First-principles data

transition-state theory on r2SCAN+rVV10 predicts that the reaction O-H* + MoO2(acac)2 → O-MoO(OH)(acac)2* (MoO2(acac)2 = bis(acetylacetonato)dioxomolybdenum) on β-Si$_{3}$N$_{4}$(0001) slab carrying 6.0 OH and 6.0 NH surface groups per nm² (cell footprint 1.50 nm², gas pressure set to 10 Pa) (remark: this method missed its lab check on sticking probabilities; a higher saddle may lie on the way; an unconfirmed saddle; from a constrained structure, not a true saddle; the product can fall back, so it assumes a further step that takes 1 s; the slab has a lower form; with estimated vibrations) has a log10 of the net rate per site in s⁻¹, ignoring competing reactions (150 °C) of -7.8, a log10 of the net rate per site in s⁻¹, ignoring competing reactions (250 °C) of -9.1, a log10 of the net rate per site in s⁻¹, ignoring competing reactions (350 °C) of -10.3 and a log10 of the net rate per site in s⁻¹, ignoring competing reactions (450 °C) of -11.1.
r2SCAN molecular dynamics predicts that one impact of a neutral 15 eV Ar atom on bare Cu(111) (incident along the normal, aimed at a point 0.1 Å from the highest Cu atom, on a line that passes 0.10 Å from Cu at the top and 1.36 Å from Cu 2.1 Å below the top, slab at 0 K, depths below the host's highest atom, negative above it) (remark: one trajectory, not a mean) has a kinetic energy of the slab (at 79.2 fs) of 6.15 eV, a kinetic energy of the slab (at 98 fs) of 5.92 eV, a kinetic energy of the slab (at 116.7 fs) of 4.71 eV and a kinetic energy of the slab (at 157 fs) of 3.46 eV.
transition-state theory on HSE06-D3(BJ)//r2SCAN+rVV10 gives the reaction O-H* + Ru(EtCp)(dmpd) → O-Ru(dmpd)* + EtCpH (Ru(EtCp)(dmpd) = (2,4-dimethylpentadienyl)(ethylcyclopentadienyl)ruthenium) on SiOCH, modeled as methylated amorphous SiO$_{2}$ with 2.8 Si-CH$_{3}$ and 1.4 OH per nm² (cell footprint 1.45 nm², gas pressure set to 10 Pa) (remark: r2SCAN+rVV10 missed its lab check on sticking probabilities; one patch of a glass that a learned potential made; the product can fall back, so it assumes a further step that takes 1 s; the slab may have a lower form; with estimated vibrations) a log10 of the net rate per site in s⁻¹, ignoring competing reactions (150 °C) of -19.4, a log10 of the net rate per site in s⁻¹, ignoring competing reactions (250 °C) of -17.4, a log10 of the net rate per site in s⁻¹, ignoring competing reactions (350 °C) of -14.6 and a log10 of the net rate per site in s⁻¹, ignoring competing reactions (450 °C) of -12.6.
DFT (r2SCAN) predicts that a Zn atom (bonded to 4 O; 3.49 Å from the defect) at an O vacancy holding one H (charge -1; as H on metal; the missing O was bonded to 1 In, 1 Ga and 2 Zn; nearest metals Zn at 1.4 Å, Ga at 1.6 Å, Zn at 2.3 Å, In at 2.4 Å and Ga at 3.4 Å) in a-In–Ga–Zn–O with cation ratio In:Ga:Zn = 1:3:2 (remark: not checked against measurements; a learned potential made the glass; it may ionize in a larger cell; metals trap two of the electrons, and in HSE06 such forms are almost never as stable as charge +1; without the cell's charged background, about 0.2 eV higher per unit of positive charge; with the core hole its sign may differ) has an initial-state Zn 1s binding-energy shift (relative to its element's mean in the defect-free film) of -0.05 eV and an initial-state Zn 1s binding-energy shift (relative to the same atom without the defect) of -0.05 eV.
rev-vdW-DF2//r2SCAN+rVV10 predicts that the removal of one surface atom as Pt(g) on initially bare Pt(111), after adsorbing 1.2 O per nm² (0.80 nm² cell) (remark: not checked against measurements; an upper bound; r2SCAN+rVV10's magnetism here may be an artefact) has a removal energy (at the easiest site found, with any ligands taken from the surface) of 6.87 eV.
a collision-limit estimate on PBE0-D3(BJ) gives the gas-phase reaction AlCl2(OH) → AlCl(OH) + Cl (remark: not checked against measurements) a log10 of an upper bound on the high-pressure rate constant in s⁻¹ (200 °C) of -35.7, a log10 of an upper bound on the high-pressure rate constant in s⁻¹ (300 °C) of -26.5 and a log10 of an upper bound on the high-pressure rate constant in s⁻¹ (400 °C) of -20.1.
optB88-vdW//rev-vdW-DF2 predicts that breakdown of CH$_{3}$CH(C)OH already adsorbed on cobalt (0001) into CH$_{3}$CHC* and OH* (remark: the same calculation in rev-vdW-DF2 missed its lab check) has an activation barrier from the adsorbed reactant of 0.61 eV.
HSE06 ΔSCF on r2SCAN+rVV10 geometries gives a Si atom (bonded to 3 H and N; one of 2 alike) of intact adsorbed trisilylamine on bare (0001) surface of α-Al$_{2}$O$_{3}$ (θ = 0.73 nm⁻²) (remark: not checked against measurements; at best metastable, as a reacted form is lower) a core-level Si 2p3/2 binding-energy shift (relative to Si bonded to 3 H and N in gaseous SiH3(NSi2H6)) of -0.81 eV.
scalar-relativistic CCSD(T) predicts that a single gas-phase pair of neutral Be and Ti atoms (lowest state identified, spin-unrestricted SCF) (remark: unlike r2SCAN's) has a net number of unpaired spins (0.2 Å apart) of 0.00, a net number of unpaired spins (0.25 Å apart) of 0.00, a net number of unpaired spins (1.5 Å apart) of 0.00 and a net number of unpaired spins (1.6 Å apart) of 0.00.
DFT (r2SCAN) predicts that a free-standing wire, 1.2 nm across and running along [100], of CoSi$_{2}$ (Fm$\bar{3}$m) (Co$_{16}$Si$_{32}$ per period, 48 atoms in total) (remark: magnetic here, unlike the bulk, perhaps spuriously; functionals differ widely on its moments; its moments gain little, and may vanish with more k-points) has a largest atomic magnetic moment of 1.06 μB, a lowest atomic magnetic moment (negative if opposed to the largest) of -0.13 μB and a net sum of the atomic magnetic moments (per 48-atom cell) of 3.73 μB.
HSE06 ΔSCF on r2SCAN geometries gives rhodium incorporated on the hafnium sublattice (Rh$_{\mathrm{Hf}}$) in ordered Hf$_{0.5}$Zr$_{0.5}$O$_{2}$ (Pc) (polar orthorhombic phase, Hf and Zr in alternate (001) planes, charge -1, atom: O with 1 Rh at 1.99 Å and 2 Zr at 2.02 to 2.16 Å, 2.0 Å from the defect) (remark: such values missed their lab check) a core-level O 1s binding-energy shift (relative to the same site in the perfect crystal) of 0.09 eV and a core-level O 1s binding-energy shift (relative to the mean over O's sites in the perfect crystal) of -0.14 eV.
r2SCAN-D4//ωB97X-D3(BJ) predicts that the gas-phase dissociation Zr(OMe)3(SMe) → Zr(OMe)2(SMe) + OCH3 (remark: not checked against measurements) has a bond dissociation energy at 0 K of 4.69 eV.
LAK predicts that Ba2MgIr4Ge4 (Cmcm) (r2SCAN structure, axes b < a < c) has a mean Fermi velocity of 3.39 ×10⁵ m/s.
DFT (r2SCAN) gives Sc-doped wurtzite GaN with Sc on 33.3% of cation sites ((0001) film, -1% biaxial strain, one Ga$_{32}$Sc$_{16}$N$_{48}$ SQS, single-domain) (remark: not checked against measurements) an elastic constant C11 of 294 GPa, an elastic constant C12 of 146 GPa, an elastic constant C13 of 125 GPa, an elastic constant C33 of 260 GPa and an elastic constant C44 of 73 GPa.
DFT (r2SCAN) gives oxygen vacancy in amorphous indium–gallium–zinc oxide (In:Ga:Zn atomic ratio 1:4:1) (174-atom supercell, sample 3) (remark: a learned potential made the glass; not checked against measurements; the RPA puts such levels lower in energy) a transition level below conduction band (+2/0, between each charge's most stable site) of -0.06 eV.
rev-vdW-DF2 predicts that atomic Br adsorbed on N-terminated ε-TaN(10-11) has a zero-point energy change on adsorption of 0.02 eV, a net Bader charge on the adsorbate of -0.57 e, a work function change on adsorption (one adsorbate per 1.12 nm²) of 0.14 eV and a highest harmonic wavenumber of the adsorbate of 163 cm-1.
scalar-relativistic r2SCAN gives a single gas-phase pair of neutral He and In atoms (putative electronic ground state) an energy of the next electron configuration found above the lowest (0.5 Å apart) of 0.19 eV, an energy of the next electron configuration found above the lowest (0.6 Å apart) of 0.13 eV, an energy of the next electron configuration found above the lowest (0.7 Å apart) of 0.13 eV, an energy of the next electron configuration found above the lowest (0.8 Å apart) of 0.53 eV, an energy of the next electron configuration found above the lowest (0.9 Å apart) of 0.96 eV and an energy of the next electron configuration found above the lowest (2.2 Å apart) of 0.94 eV.
ωB97M-V/SMD//B3LYP-D4 with no outer waters predicts that the aqueous species NiBr(H$_{2}$O)$_{5}$⁺ (six-coordinate octahedral, total spin 1) has a HOMO energy of -9.359 eV, a LUMO energy (may be a diffuse state) of 0.457 eV, a continuum solvation energy of -349.6 kJ/mol and a dipole moment (about the center of mass) of 12.48 D.
B2GP-PLYP-D3(BJ)//ωB97X-D3(BJ) predicts that the gas-phase dissociation Sb(OH) → Sb + OH (remark: not checked against measurements) has a bond dissociation energy at 0 K of 3.03 eV.
HSE06 on r2SCAN+rVV10 geometries gives an unsupported (112) nanosheet comprising 8 cationic layers of t-HfO$_{2}$ (P42/nmc) (Miller indices based on a 3.6 × 3.6 × 5.2 Å unit cell, relaxed in-plane lattice constants, areas taken before relaxation, unpassivated) (remark: not checked against measurements; the film left that phase as it relaxed, and what it became depends on the search; the k-mesh can miss a band edge) an ionisation energy (mean of both faces) of 7.72 eV, an electron affinity (mean of both faces) of 2.28 eV and a calculated band gap (counting any surface states) of 5.44 eV.
rev-vdW-DF2 gives *CHCH(O)CHC + *O → *CCHCH(C)O + *OH on Ru(0001) (remark: this method missed its lab check) an activation barrier from the separately adsorbed reactants of 1.58 eV.
r2SCAN on HSE06 geometries predicts that a complex of hafnium incorporated on the indium sublattice and an oxygen self-interstitial (Hf$_{\mathrm{In}}$–O$_{\mathrm{i}}$) in InGaZnO$_{4}$ (P2/m) (Ga and Zn ordered in rows, charge 0, spin 1/2, on the In site with 6 O at a mean 2.19 Å, about Cs symmetry, nucleus: Hf with 7 O at 2.08 to 2.19 Å, part of the defect, 2.08 Å from the atom with the most spin) (remark: this charge is never the stable one) has a net spin on the atom (in its Voronoi cell) of -0.018 electrons.
RPBE-D3//r2SCAN+rVV10 predicts that atomic F adsorbed on GaN(10-10), with one F on each top Ga and one H on each top N (θ = 1.01 nm⁻²) (remark: not checked against measurements; the program warned about an electronic state; a self-trapped state could be lower; the gap nearly closes, so it's sensitive to the cell and method) has an adsorption energy (negative if bound) of -1.44 eV and an adsorption energy (against half a free F2 molecule) of -0.46 eV.
r2SCAN+rVV10 on rescaled rev-vdW-DF2 geometries gives In in place of one Co atom 0.2 Å below the Al/Co-terminated CoAl(110) surface (In relaxes off the site) (remark: the same calculation in rev-vdW-DF2 missed its lab check on pure metals; the slab may have a lower magnetic state) a substitution energy (In taken from gaseous InH3 minus 3/2 H2, Co returned to ferromagnetic solid Co) of -2.28 eV and a segregation energy (from the like site 4.1 Å deep, negative if this site is favored) of -3.97 eV.
RPBE on rescaled rev-vdW-DF2 geometries predicts that Al in place of one Ta atom in the top plane of the Ta(110) surface (remark: the same calculation in rev-vdW-DF2 missed its lab check on pure metals) has a substitution energy (Al taken from solid Al, Ta returned to solid Ta) of -0.84 eV and a segregation energy (from the like site 4.6 Å deep, negative if this site is favored) of -0.50 eV.
optB88-vdW on rev-vdW-DF2 geometries predicts that an ordered monolayer of the thiol C12H10S (R-SH → RS* + H*, R = biphenyl-4-yl, H* on a surface anion) on bare Cu2O(111) (4.84 molecules per nm², 3 per cell) (remark: not checked against measurements; a non-stoichiometric surface may be more stable; the molecules pull a cation off the surface, and may etch it) has a reaction energy per molecule (from the uncoated surface and the gas, negative if favourable) of -2.46 eV.
B2GP-PLYP-D3(BJ)//ωB97X-D3(BJ) gives the gas-phase ion-pair formation e⁻ + MoO2Br → MoOBr⁺ + O⁻ + e⁻ (remark: not checked against measurements) a thermochemical threshold energy at 0 K of 13.20 eV.
rev-vdW-DF2//r2SCAN+rVV10 predicts that the reaction Hacac → C5H7O2* + H* (by C-H scission, with the H going to the surface's N; Hacac = acetylacetone (enol)) on bare TiN(100) (1.16 nm² cell) (remark: not checked against measurements) has a reaction energy (from the separated reactants to the adsorbed products) of -0.89 eV.
RPBE + harmonic transition-state theory on rescaled r2SCAN geometries and vibrations gives boron interstitial migration in NiAl (Pm$\bar{3}$m) (B$_{2}$H$_{6}$/H$_{2}$ atmosphere at 1 bar per gas, treated as a dilute solid solution with no compound precipitation) (remark: not checked against measurements; one hop wasn't confirmed by a DFT saddle, so a barrier may be higher; a lower path may have been missed) a log10 of the permeability in atoms/(m s) (100 °C) of -10.2, a log10 of the permeability in atoms/(m s) (400 °C) of 6.3 and a log10 of the permeability in atoms/(m s) (800 °C) of 14.1.
DFT (PBEsol) predicts that Si substituting for Mo at the Σ3 (111)[1-10] symmetric tilt grain boundary in bcc Mo (one silicon atom for every 0.17 nm² of grain boundary, elongated normal to it at 0 K with transverse dimensions constrained, 30-site bicrystal of least width 4.5 Å, boundaries separated by 14 Å, strain based on the clean bicrystal's length, positive values tensile) has a normal stress (at 0% strain) of 4.9 GPa, a normal stress (at 3% strain) of 13.3 GPa, a normal stress (at 6% strain) of 20.3 GPa, a normal stress (at 9% strain) of 25.9 GPa, a normal stress (at 12% strain) of 30.1 GPa and a normal stress (at 13.5% strain) of 31.1 GPa.
RPBE//r2SCAN+rVV10 gives the reaction Cl* + H* → HCl(g) (recombinative desorption) at neighbouring atoms of two dimers in one row (Si-Cl and Si-H) on Ga-substituted, otherwise H-terminated Si(001)-2×1 (a single Ga, paired with the first atom in its dimer) (Ga with no H attached, in-plane cell area 2.36 nm2) (remark: r2SCAN+rVV10 missed its lab check on barriers; a lower path may exist) an activation barrier of 2.67 eV, a reverse barrier (from the adsorbed products) of -0.03 eV and an overall barrier (largest rise from any state to a later one, desorption included) of 2.71 eV.
DD-RSH-CAM predicts that zirconium incorporated on the germanium sublattice (Zr$_{\mathrm{Ge}}$) in hexagonal GeO$_{2}$ (remark: less sure for a partly filled d or f shell; a charge may not be stable; the host's gap may be too wide) has a transition level above valence band (+1/0) of 2.30 eV and a transition level below conduction band (+1/0) of 6.37 eV.